r2SCAN on r2SCAN+rVV10 geometries run on freestanding (001)-oriented monoclinic ZrO2 (P21/c) thin film with a thickness of 6 cation layers, 2×1 cell, bare, doped with 1 Sn for Zr per 54 Å² cell, dopants in the outermost cation layer (remark: the same calculation in r2SCAN+rVV10 missed its lab check) finished: segregation energy from the film's middle (negative if favorable) = -0.132 eV per Sn
LAK on r2SCAN geometries run on amorphous InGaZnO_x (In/Ga/Zn molar ratio 1/3/6), Zn atom (bonded to 4 O; 3.98 Å from the defect) at an O vacancy (charge 0; the missing O was bonded to 1 Ga and 3 Zn; nearest metals Ga at 1.4 Å, Zn at 1.7 Å, Zn at 1.8 Å, Zn at 2.5 Å and Zn at 3.5 Å) (remark: such values missed their lab check; a learned potential made the glass) finished: zinc-67 quadrupolar coupling C_Q = 13.8 MHz
HSE run on Ta on Hf's site near the interface of amorphous HfO2 on amorphous SiO2, 0.1 Å into the amorphous HfO2 from interface 2, at a site bonded to 7 O (remark: one site in one model; this method missed its lab check) finished: A_iso(181Ta) of the atom with the highest spin population, q = 0 = 206.8 MHz
r²SCAN run on amorphous InGaZnO_x (In/Ga/Zn molar ratio 1/2/1), O atom (bonded to 1 In and 2 Ga; to 1 In, 2 Ga and 1 Zn without the defect; 2.33 Å from the defect) at an O vacancy (charge 0; the missing O was bonded to 1 In and 2 Ga; nearest metals Ga at 1.4 Å, Ga at 1.5 Å, In at 3.3 Å, In at 3.4 Å and Ga at 3.5 Å) (remark: not checked against measurements; a learned potential made the glass; includes a lasting rearrangement of the glass; with the core hole its sign may differ) finished: O 1s BE shift (initial state only) vs. mean O BE of the defect-free film = -0.45 eV, initial-state O 1s core-level shift (CLS) from the same atom's binding energy in the pristine structure = -0.18 eV
PBEsol on r2SCAN geometries run on MoN (Pnma), Os migration by the vacancy mechanism, on Mo's site, paired with a vacancy of Mo, axes b < c < a (remark: not checked against measurements; the perfect host can distort, which makes this less sure) finished: solute–vacancy binding enthalpy at 0 K (positive when the pair is bound) = 0.38 eV
r²SCAN run on diamond-cubic Ge, (O_i + S_Ge) complex, at the measured lattice, charge +1, Cs symmetry, local vibrational mode: the highest of 3, an asymmetric Ge-O-Ge stretch (remark: the cell may be too small) finished: ν_harm = 836 cm^-1, harmonic vibrational frequency (64-site supercell, single k-point) = 851 cm^-1, harmonic LVM frequency with the defect's ¹⁶O replaced by ¹⁸O = 792 cm^-1
rev-vdW-DF2 run on inward diffusion of Cl at the Al-terminated γ-TiAl(110) surface, indices of the four-atom cell, 1.5 Cl atoms/nm², from its most stable site up to 2.15 Å deep to that 2.15 to 5 Å deep (remark: not checked against measurements; metastable, as a structure with a displaced host atom lies lower; a lower minimum on the outer side makes the barrier from there higher; the saddle leads to a state with a displaced host atom) finished: overall energy barrier without zero-point correction = 1.97 eV, ZPE correction to E_a = -0.03 eV, prefactor of the rate constant at 300 °C = 9.9e+12 s⁻¹
r²SCAN run on Si2N2O (Cmc21), (110) surface, sinoite structure, axes c < b < a, 18.7 Å slab, relaxed in the 1×1 cell, cut between atomic planes 1.47 Å apart, with N outermost on both sides, for the Si atom 0.41 Å below the outermost atom finished: atomic displacement along the outward surface normal from the bulk-truncated position = -0.39 Å, in-plane shift Δr_∥ from the bulk lattice site = 0.20 Å, Bader charge = 3.02 e, shortest Si-O interatomic distance = 1.596 Å
r2SCAN+rVV10 run on an adatom of Pt on free-standing monolayer 1T-PtS2 (remark: such values missed their lab check) finished: (+1/0) thermodynamic transition level above the valence band edge = 0.32 eV, (+1/0) thermodynamic transition level below the conduction band edge = 1.75 eV, ε(+1/0) − E_vac = -6.36 eV, (0/-1) thermodynamic transition level above the valence band edge = 2.10 eV, (0/-1) thermodynamic transition level below the conduction band edge = -0.04 eV, ε(0/-1) − E_vac = -4.58 eV
binary-encounter-Bethe (BEB) theory on Hartree-Fock orbitals with an ωB97M-V threshold run on gaseous Sn(NHMe)(NEtMe), name: (ethylmethylamido)(methylamido)tin (remark: this method missed its lab check) finished: maximum total electron ionization cross section σ_max = 20.0 Å²
HSE run on rutile GeO2, Cr_Ge, charge +1, spin 1/2, about D2h symmetry, nucleus: Ge with 6 O at 1.86 to 1.90 Å, 2.89 Å from the atom with the most spin, mean of 2 alike finished: germanium-73 quadrupole coupling constant (QCC) = 14.6 MHz, asymmetry parameter η = 0.23, net unpaired spin inside the atomic Voronoi polyhedron = 0.011 electrons, integrated s spin density inside the atomic PAW sphere = 0.007 electrons, integrated p spin density inside the atomic PAW sphere = 0.007 electrons, d-projected spin magnetization within the atom's PAW sphere = 0.001 electrons
rev-vdW-DF2 run on gaseous Ru(C15H19)2 (C15H19 has SMILES CC(C)c1c[c-](C(C)C)c2ccccc12), from the crystal with space group P21/c, 4 formula units per primitive cell, hypothetical packing copied from the Fe analogue finished: dipole moment = 0.56 D, average length of the Ru–C bonds = 2.203 Å
GGA-PBEsol run on 4H-SiC (P63mc), Ca on C's site, 4H polytype, hexagonal (h) C site, charge +2, Ca relaxed off the site (remark: rough, as its electronic state depends on the k-points) finished: smallest eigenvalue of the on-site force-constant matrix of Ca = 5.2 eV/Å², intermediate principal value of the onsite force-constant tensor Φ_ii of the calcium atom = 13.3 eV/Å², maximum principal value of the onsite force-constant tensor Φ_ii of the calcium atom = 22.6 eV/Å²
LAK on r2SCAN geometries run on amorphous In-Ga-Zn oxide (In:Ga:Zn = 2:1:2), Zn atom (bonded to 5 O; 3.93 Å from the defect) at interstitial H (charge -1; as H on metal; nearest metals Zn at 1.6 Å, In at 2.1 Å, In at 2.6 Å, In at 3.0 Å and In at 3.4 Å) (remark: such values missed their lab check; a learned potential made the glass; usually not the lowest form at this charge) finished: zinc-67 quadrupolar coupling C_Q = -25.4 MHz
r²SCAN run on single hydrogen atom at an oxygen vacancy site in amorphous In-W-Zn oxide, cation ratio In:W:Zn = 3:1:2, charge 0, with H bonded to Zn at 1.59 Å, In at 2.00 Å, and 2.57 Å from the nearest O (remark: a learned potential made the glass) finished: net charge on H by Bader partitioning = -0.43 e
HSE06 on r2SCAN+rVV10 geometries run on antipolar orthorhombic (Pbca) Hf0.5Zr0.5O2 with Ba on 3.12% of the cation sites and compensating vacancies on 1.56% of the O sites, clamped to the polar phase's (111) plane at -1% biaxial strain, in its own lowest orientation, one quasi-random Zr16Hf15BaO63 cell (remark: not checked against measurements) finished: top of the occupied states relative to that of the polar orthorhombic Pca2_1 film, anion-aligned = -0.09 eV, lowest unoccupied level relative to that of the polar Pca21 film, aligned at the anions = 0.05 eV